DFT results

Nb₄C₃N [Pm3̄m, No. 221] / DFT (PBE) (remark: doubtful: it includes the strain energy of another functional's geometry) / formation enthalpy -0.71 eV per atom